Calculated properties

When diffusion of the pair of substitutional Cu and a vacancy on Si sites along the (103)[010] symmetric tilt grain boundary in C11b WSi2 is calculated with RPBE (remark: not checked against measurements), the E_seg relative to the same defect in bulk WSi2 (negative = bound) is -2.05 eV.
We ran r2SCAN on diffusion of the Si vacancy along the coincidence interface of tetragonal WSi2(110) with N-terminated TiN(111) (matched at 4:9 surface cells, rotated by 0.2°, TiN strained by 1.2% and 0.4%) (remark: this method missed its lab check; an idealized interface) and found that its E_seg relative to the same defect in bulk WSi2 (negative = bound) is -0.80 eV.